Simulation summary

Crystal, Space group, Theory, Magnetic moment [Bohr magnetons per atom]
AlSi2Bi, "Pmm2, orthorhombic", r²SCAN+rVV10, 0.00
MoCrYN4, "Cmcm, orthorhombic", DFT (r2SCAN), 0.00